First-principles data

zinc-blende GaP [F-43m], O on P's site next to S on P's site, charge +1, spin 1/2, about Cs symmetry, nucleus: P with 4 Ga at 2.36 to 2.37 Å, 9.81 Å from the atom with the most spin / r²SCAN on HSE06 geometries (remark: this charge is never the stable one; the isotropic part lacks core polarization) / ³¹P isotropic hyperfine interaction a_iso: 8.17 MHz / dipolar ³¹P hyperfine coupling T (A∥ = A_iso + 2T): 1.35 MHz